formula  space group  system  theory  result
HfZrTiN3  No. 107  O_N center (next to 4 Hf, 1 Ti and 1 Zr), O doping level: 16.7%  LDA  density of states within about 0.4 eV of the Fermi level 0.376 states/eV per atom
ScInN2  No. 156  -  PBE  lattice constant a 3.561 Å; lattice constant c 5.552 Å; density 5.113 g/cm³; mean distance to the nearest neighbour 2.129 Å; mean distance from In to its 4 nearest neighbours 2.181 Å